First-principles data

CrSrCl4 in #140 was studied in r²SCAN+U, where its maximum magnetic moment on an individual atom equals 3.44 Bohr magnetons, its volume magnetization μ0M equals 0.00 T and its magnetic energy difference ΔE = E_other − EFM (lowest-energy other order) equals -7 meV per magnetic atom.
Rh3Fe in #221 was studied in DFT (r2SCAN), where its maximum magnetic moment on an individual atom equals 3.38 Bohr magnetons and its magnitude of the spin polarisation of the Fermi-level density of states equals 15 %.
Within HSEsol, KSb2 in #12 is found to have an average volume per atom of 34.5 Å³ per atom.
Within diffusion Monte Carlo on cohesion (with LDA's fixed nodes), PbSb2O6-type CaSb2O6 is found to have a cohesive energy E_coh from diffusion quantum Monte Carlo of 4.81 eV atom⁻¹.
Within DFT (r2SCAN), OsTa3S6 in P6322 is found to have a shear modulus of 93.5 GPa and a modulus of elasticity of 226 GPa.
Within hybrid DFT (HSE06), WMgRa2O6 in #225 is found to have a calculated Eg^dir of 4.39 eV.
Within hybrid DFT (HSE06), Sm2MnTcO6 in P21/c (remark: 4f levels left out) is found to have a calculated band gap of 2.57 eV.
Within HSEsol, LaLuN2 in R-3m is found to have a calculated Eg^dir of 0.98 eV, a crystallographic density Dx of 9.15 g/cm3 and an E_compound − E_competing phases of 82 meV per atom.
GdB2C in Pmma was studied in DFT (r2SCAN), where its crystallographic density Dx equals 6.90 g/cm3, its E_compound − E_competing phases equals 59 meV per atom, its cohesive energy (E_coh) equals 6.51 eV atom⁻¹ and its total density of states (TDOS) at EF equals 0.26 per eV per atom.
HgCsBr3 in #194 was studied in DFT (r2SCAN), where its magnetic moment per atom equals 0.00 Bohr magnetons per atom.
Within DFT (r2SCAN), MnZnCdTe3 in #44 is found to have a maximum magnetic moment on an individual atom of 4.35 Bohr magnetons, a volume magnetization μ0M of 0.00 T and a magnetic energy difference ΔE = E_other − EFM (lowest-energy other order) of -56 meV per magnetic atom.
TaCoBa2O6 in #127 was studied in r²SCAN+U, where its crystallographic density Dx equals 7.52 g/cm3 and its E_compound − E_competing phases equals 13 meV per atom.
Within DFT (PBE), CoTi3B2 in #38 is found to have an average volume per atom of 11.5 Å³ per atom.
Ca2P3Cl in #15 was studied in r²SCANh, where its magnetic moment per atom equals 0.00 Bohr magnetons per atom.
CsScCl3 in P63/mmc was studied in DFT (r2SCAN), where its crystallographic density Dx equals 3.32 g/cm3, its E_compound − E_competing phases equals 27 meV per atom and its cohesive energy (E_coh) equals 4.00 eV atom⁻¹.
Co13Y in #226 was studied in DFT (r2SCAN), where its magnetic moment per atom equals 1.60 Bohr magnetons per atom.